DFT results

Crystal  Symmetry  Case  Functional  Remark  Result
B1 MgO  -  substitutional Pd impurity at the Mg site (PdMg), neutral, 2 unpaired electrons, 1e20 defects/cm³  r2SCAN + T-matrix and Boltzmann transport  this method missed its lab check; leaves out scattering by the defect's spin or reorientation  drop in κ_lat at T = 300 K 24 %; additional thermal resistivity at 300 K 5.9 m K/kW
MoF₆* → MoF₅* + F* on H-precovered, Si-terminated Mo₃Si(110) (14.8 H/nm²)  -  1.35 nm² cell  RPBE//rev-vdW-DF2  any barrier to entering the layer is left out  TS energy vs. gas-phase reactant -0.71 eV
otherwise Cl-covered Si(001)-2×1  -  reaction GeH3SiH3(g) → GeH2SiH3* + H* (dissociative adsorption) at the two atoms of one dimer (bare Si and bare Si), 2.36 nm² cell  HSE06-D3(BJ)//r2SCAN+rVV10  its k-points omit Γ, so the gap may be too wide  calculated E_gap (thin slab, incl. surface states, before reaction) 1.56 eV; pre-reaction HOMO level of the slab relative to E_vac -6.32 eV; slab LUMO energy relative to vacuum before the reaction step -4.76 eV; calculated band gap E_g of the thin slab with surface states at the transition-state geometry 1.72 eV; calculated band gap E_g of the thin slab with its surface states in the product-adsorbed configuration 2.29 eV
SiH2I2 adsorbed on Si-terminated IrSi(011) (axes b < a < c) precovered with 7.6 Si per nm²  -  1.57 nm² cell  rev-vdW-DF2  -  I–Si bond length in the adsorbate 2.47 Å; Si–H bond length in the adsorbate 1.49 Å
gaseous TeCl(NHtBu)  -  name: (tert-butylamido)chlorotellurium  r2SCAN-D4//ωB97X-D3(BJ)  not checked against measurements; the ion is at best metastable  ionization energy (adiabatic) 7.61 eV
the reaction Ru(acac)2(CO)2* → Ru(CH3C(O)CHC(CH2)O)(acac)(CO)2* + H* on Ru(0001) precovered with 5.0 CH3 per nm²  -  1.59 nm² cell, acac: acetylacetonate  rev-vdW-DF2  -  C–H distance in the transition state, breaking bond 1.42 Å; magnitude of the imaginary vibrational wavenumber at the saddle point, slab kept rigid 746 cm-1; net QTAIM charge on the adsorbate in the transition state -1.18 e; zero-point vibrational energy correction to the forward reaction barrier -0.13 eV
a-InGaZnO (In:Ga:Zn = 3:1:1)  -  O atom (bonded to 4 In; 3.94 Å from the defect) at interstitial H (charge -1; as H on metal; nearest metals Zn at 1.6 Å, In at 1.9 Å, In at 2.3 Å, Zn at 3.0 Å and Zn at 3.5 Å)  HSE06 on r2SCAN geometries  such values missed their lab check; a learned potential made the glass; usually not the lowest form at this charge  electric quadrupole coupling constant C_Q of the O-17 nucleus -1.57 MHz
MgAl₂O₄  Fd3̄m  spinel structure, in tension along [100], other stresses relaxed  r2SCAN  -  tensile modulus at low strain 171 GPa
cleavage of the ring–SiI bond in cyclo[C(CH₂CH₃)(SiI)CHCHCHCH]*, giving (EtCp)* and SiI*, on the (010) face of NiSi terminated by Ni/Si (axes b < a < c)  -  -  harmonic transition-state theory on r2SCAN+rVV10//rev-vdW-DF2  the same calculation in rev-vdW-DF2 missed its lab check on barriers  log10 k_f(200 °C) in s⁻¹ 0.1; log10 k_f(300 °C) in s⁻¹ 2.7; log10 k_f(400 °C) in s⁻¹ 4.4; log10 of the site-normalized backward rate constant in s⁻¹ at unit coverages, 300 °C -1.0
bond cleavage in CH₃CH(CH₃)OH* to yield CH₃C(CH₃)OH* and H* on Ir(111) with an acetylacetonate adlayer of 3.1 ligands nm⁻²  -  1.61 nm² cell, acac: acetylacetonate  harmonic transition-state theory on RPBE//rev-vdW-DF2  the layer has a lower arrangement that the search missed; the layer rearranges into a higher form than its reference, and a lower one may exist; the search may have missed a lower arrangement of the layer; a lower path, on which other bonds change too, may exist; the barrier may be too low, as DFT didn't follow the whole path; may be too fast, as any rise to the separated fragments isn't counted  log10 of the reactive sticking coefficient at 300 °C, neglecting site blocking by the layer -32.7
fluorinated monoclinic HfO2(-111), with 18.3 F per nm²  -  surface Hf atom (bonded to 3 O, 4 F and H; 2.2 Å below the adsorbate-free surface's top heavy atom) beside intact adsorbed trisilylamine, coverage 0.76 per nm²  HSE06 ΔSCF on r2SCAN+rVV10 geometries  its lab check passed, but had no case like this; the surface is metastable, as it has a lower form; its calibration, in a metal, may not carry over; a bond of the surface opens; less sure, as electrons probably drifted into a level that the hole pulls down; less sure for a transition metal in a compound  E_B(Hf 4f7/2) (adsorbate-free surface E_vac = 0, calibrated to one experimental line) 24.72 eV
cubic Y₂O₃  Ia3̄  substitutional Fe impurity at the Y site (FeY), on the Y site with 6 O neighbours at a mean 2.28 Å, net spin 4 μB at charge -1 and 3 μB at charge -2, in a metastable form at charge -1  HISS  from an extrapolated curve; such values missed their lab check  relaxation energy in charge state -2, from the equilibrium geometry of charge state -1 1.47 eV; Huang-Rhys parameter for charge state -2, from the relaxed geometry of charge state -1 47
IrO₂  P4₂/mnm  Mn interstitial (Mnᵢ)  optB86b-vdW on r2SCAN geometries  not checked against measurements  E_sol(Mn) vs. bulk Mn 1.51 eV
bare Al(111)  -  reaction TaCl5 → TaCl4* + Cl* (dissociative adsorption), 1.10 nm² cell  r2SCAN+rVV10  not checked against measurements  adsorption energy before reaction (negative if bound) -1.30 eV; reaction energy from separated reactants to product -1.63 eV; energy change from the separated reactants to the product, at the best site located -1.85 eV
Hf atom dissolved interstitially in amorphous Ir₄₅Ta₅₅  -  relaxed from the largest voids, mean over sites  r2SCAN  a learned potential made the glass  QTAIM charge of Hf at the equilibrium position 1.36 e; V_B(Hf), relaxed site 13.1 Å3; Hf magmom, relaxed site 0 μ_B; equilibrium distance between Hf and the closest atom 2.56 Å
gas-phase ion-pair formation e⁻ + RuH(iPr-amd)(CO)2 → RuH(CO)2⁻ + iPr-amd⁺ (rearranged) + e⁻  -  iPr-amd: N,N'-diisopropylacetamidinato  PBE0-D3(BJ)//ωB97X-D3(BJ)  not checked against measurements  minimum energy thermochemically required for the reaction at 0 K 8.09 eV
fluorinated β-Ga2O3(010), with 11.6 F per nm²  -  ligand transfer F* + AlCl(CH3)2 → CH3* + AlFCl(CH3), which hands CH3 to a top Ga atom (originally bonded to 3 F and 2 O; already with 1 CH3 in place of as many F), 1.37 nm² cell  r2SCAN+rVV10  not checked against measurements; the surface is metastable, as it has a lower form  energy of the most stable bound state found, relative to the separated reactants -3.52 eV
amorphous In-Ga mixed oxide with a molar In-to-Ga ratio of 2:1  -  O atom (bonded to 1 In and 2 Ga; 2.59 Å from the defect) at interstitial H (charge -1; as H on metal; nearest metals Ga at 1.8 Å, In at 1.9 Å, Ga at 2.5 Å, Ga at 2.9 Å and Ga at 3.1 Å)  LAK on r2SCAN geometries  such values missed their lab check; a learned potential made the glass; usually not the lowest form at this charge  electric quadrupole coupling constant C_Q of the O-17 nucleus 6.14 MHz
otherwise bare Si₀.₅Ge₀.₅(001)-2×1 surface, biaxially strained by −2.0% to match the in-plane lattice of Si  -  reaction SiH2Cl* → SiH2* + Cl* (decomposition of an adsorbed fragment; the group's Cl moves to a surface Si atom that is three or more bonds from its site, and its Si atom bonds to a surface Si atom that is two bonds from its site) at the two atoms of one dimer (Si-SiH2Cl and Si-Cl), 2.36 nm² cell  HSE06-D3(BJ)//r2SCAN+rVV10  not checked against measurements; a state with two lone dangling bonds may have a lower, spin-polarized form; one random arrangement of the alloy; the reference surface relaxed to a lower form  energy of the products relative to the reactants -0.45 eV
HfZrO₄  Pc  substitutional La impurity at the Zr site adjacent to a substitutional La impurity at the Hf site (LaZr–LaHf), polar orthorhombic phase, Hf and Zr in alternate (001) planes, charge -1, spin 1/2, about C1 symmetry, nucleus: O with 2 Hf at 2.14 to 2.21 Å, 1 O at 2.26 Å and 1 Zr at 2.26 Å, with the most spin  PBEsol on HSE06 geometries  this charge is never the stable one; the defect's images may have set the spin's place  isotropic ¹⁷O hyperfine constant A_iso -35.3 MHz; uniaxial hyperfine constant b of the oxygen-17 nucleus (A∥ = a + 2b) -71.1 MHz; nuclear quadrupole coupling constant of ¹⁷O -6.25 MHz; Voronoi spin population of the atom 0.458 electrons
AlN(10-10), with one OH on each top Al and one H on each top N  -  etch step *Al + *NH + HCl(g) + H2O(g) → *Al-Cl + *NH-H + H2O(g) (HCl splitting its H-Cl bond over Al and NH, with H2O as the proton's relay), 0.93 nm² cell  HSE06-D3(BJ)//r2SCAN+rVV10  not checked against measurements; a higher saddle may lie on the way; a lower path may exist; the saddle covers only a later part of the step; the surface is metastable, as it has a lower form  activation energy from the adsorbed state 2.30 eV; TS energy relative to isolated reactants 1.29 eV
sapphire (Al₂O₃)  -  substitutional Y impurity at the Al site adjacent to a substitutional Mg impurity at the Al site (YAl–MgAl), in its lowest form at each charge  DD-r2SCAN  the supercell may bias an open shell's anisotropy; not checked against measurements  minimum eigenvalue of the elastic dipole tensor P(q = +1), electron chemical potential at the VBM (positive for a defect that expands the host) 27.6 eV; second-largest principal value of the elastic dipole tensor P_ij at q = +1 with the Fermi level at the valence band edge (positive sign for expansion) 32.8 eV; largest principal value of the elastic dipole tensor in charge state +1 with the Fermi level at the VBM (positive for lattice expansion) 39.3 eV
a-InGaZnO (In:Ga:Zn = 10:1:1)  -  O atom (bonded to 1 In and 3 Zn; 3.56 Å from the defect) at interstitial H (charge -1; as a hydroxyl; nearest metals Ga at 2.4 Å, In at 2.6 Å, In at 2.7 Å, In at 2.7 Å and In at 3.2 Å)  r2SCAN  such values missed their lab check; a learned potential made the glass; metals trap two of the electrons, and in HSE06 such forms are almost never as stable as charge +1; includes a lasting rearrangement of the glass  electric quadrupole coupling constant C_Q of the O-17 nucleus 2.05 MHz; quadrupolar asymmetry parameter η_Q 0.52
amorphous In-Ga mixed oxide with a molar In-to-Ga ratio of 3:1  -  In atom (bonded to 5 O at 2.03 to 2.23 Å), defect-free, quenched sample 5  LAK on r2SCAN geometries  such values missed their lab check, which had only other elements; a learned potential made the glass; the sign means little, as η is near 1  ¹¹⁵In quadrupolar coupling constant C_Q -249 MHz